Computed values

As measured, FeSiO3 (Pbca) has a bulk modulus of 101 GPa (ferrosilite, 298 K, adiabatic, Voigt-Reuss-Hill average). FeSiO3 in Pbca was studied in r2SCAN0, Reuss's bound, as under hydrostatic pressure, where its bulk modulus equals 94 GPa.
Within vdW-DF3-opt2, alpha-AgGaO2 in R-3m is found to have a heat of formation of -1.37 eV per atom.